DFT results

PBEsol on HSE06 geometries predicts that the complex formed by an oxygen substitutional and an oxygen substitutional in cubic diamond (carbon) (charge -1, spin 1/2, about Cs symmetry, nucleus: C with 4 C at 1.48 to 1.55 Å, 1.48 Å from the atom with the most spin, mean of 2 alike) has an isotropic ¹³C hyperfine coupling constant of -13.5 MHz, a ¹³C anisotropic hyperfine parameter b (A∥ = a + 2b) of 1.01 MHz and a net spin within the atom's Voronoi cell of 0.003 electrons. dielectric-dependent range-separated hybrid r2SCAN predicts that In adsorbed on free-standing monolayer 1T-PtS2 (remark: a charge is only barely stable) has a stable charge state at midgap Fermi level of 1 e, a highest thermodynamically stable charge state of 1 e and a smallest stable q (signed) of -1 e. r2SCAN-D4/SMD//B3LYP-D4 gives Hf-N bond breaking at the oxidized surface of hafnium nitride (modeled by the cluster HfF3-NH2) by an aqueous F⁻ etchant (pathway with the entering group first bound to the metal, at 1 M etchant with 3 more explicit waters) (remark: this method missed its lab check; includes the metal's uptake of water; the metal may hold too few waters) a G(reactant complex) − G(separated reactants) at 25 °C of -151.1 kJ/mol, a ΔG of TS1 for Hf-F bond formation at 25 °C with respect to the separate reactants of -117.7 kJ/mol, a ΔG of the intermediate vs. separated reactants (bond intact, new ligand other than H2O on the metal, 25 °C) of -184.7 kJ/mol, a free energy of the second transition state (Hf–N bond breaking) relative to the isolated reactants at 25 °C of -135.6 kJ/mol and a ΔG of the product complex vs. separated reactants (25 °C) of -183.8 kJ/mol. r2SCAN ΔSCF on r2SCAN+rVV10 geometries predicts that an N atom (in C9H24N3Ti; bonded to 2 C and Ti; one of 2 alike) of reacted Ti(NEtMe)4 (split into C9H24N3Ti (on Si and Ti) and C3H8N (on Ti)) on bare, unpassivated (001) surface of the C54 polymorph of TiSi2 (coverage = 0.64/nm2) (remark: not checked against measurements; the thin slab distorts; the surface is metastable, as it has a lower form; other products may be lower) has a core-level N 1s binding-energy shift (relative to N bonded to 2 C and Ti in gaseous Ti(NEtMe)4, after adding the adsorbate-free surface's work function) of -1.04 eV, an initial-state part of the N 1s shift (relative to N bonded to 2 C and Ti in gaseous Ti(NEtMe)4, after adding the adsorbate-free surface's work function) of 0.75 eV and a final-state (screening) part of the N 1s shift (relative to N bonded to 2 C and Ti in gaseous Ti(NEtMe)4, after adding the adsorbate-free surface's work function) of -1.79 eV. HSE06 hybrid DFT predicts that the complex formed by a magnesium dopant on a hafnium site and a niobium dopant on a hafnium site in monoclinic hafnium dioxide [P21/c, monoclinic] (lowest-energy configuration for each charge state) (remark: not checked against measurements) has a V_rel (q = -2, EF = VBM) of 0.1 Å3 and a relaxation volume ΔV_rel of the -2 charge state, Fermi energy at the conduction band edge of 0.0 Å3. r2SCAN on r2SCAN+rVV10 geometries gives an N atom (bonded to C and W, and to Si of the surface) of intact adsorbed W(NtBu)2(NMe2)2 on clean β-Si3N4(0001) surface (coverage = 0.67/nm2) (remark: the surface is metastable, as it has a lower form; partly dissociated, with a bond stretched by over 18%; less sure, as electrons probably drifted into a level that the hole pulls down) a final-state Bader charge of N, including the core-hole charge of -1.34 e and an increase in the adsorbate's Bader electron population with the core hole (an overestimate of the charge transfer) of 0.32. r2SCAN+rVV10 gives perovskite SrZrO3 with 1 Y substituting for Zr and 1 H interstitial per 8 formula units (lowest-energy configuration found, zero stress, space group P1) (remark: not checked against measurements) a CN_eff(Zr) of 5.9, a maximum Zr displacement from the ideal position of 0.11 Å, a mean distance between yttrium and its coordinating neighbours of 2.225 Å, a shortest Y–X bond (X = any bonded atom) of 2.196 Å, a CN_eff(Y) of 5.9 and a maximum Y displacement from the ideal position of 0.02 Å. HSE06 on r2SCAN geometries predicts that interstitial Mo in amorphous ZrSiO4 (for q = 0, averaged over cells with only the lowest-energy site of each counted) (remark: not checked against measurements; a learned potential made the glass) has a solution energy relative to a free Mo atom of -1.64 eV.